- amorphous ternary oxide containing indium and zinc in a mole ratio of 1 to 1, Zn atom (bonded to 4 O; 2.85 Å from the defect) at interstitial H (charge +1; as a hydroxyl; nearest metals In at 2.6 Å, In at 2.6 Å, In at 2.8 Å, Zn at 2.9 Å and Zn at 3.1 Å): LAK on r2SCAN geometries (remark: such values missed their lab check; a learned potential made the glass) zinc-67 quadrupolar coupling C_Q -15.0 MHz
- amorphous ternary oxide containing indium and zinc in a mole ratio of 1 to 2, Zn atom (bonded to 4 O; 3.27 Å from the defect) at an O vacancy (charge 0; the missing O was bonded to 1 In and 2 Zn; nearest metals Zn at 1.6 Å, Zn at 1.6 Å, In at 1.9 Å, Zn at 3.3 Å and Zn at 3.4 Å): LAK on r2SCAN geometries (remark: such values missed their lab check; a learned potential made the glass) zinc-67 quadrupolar coupling C_Q 26.1 MHz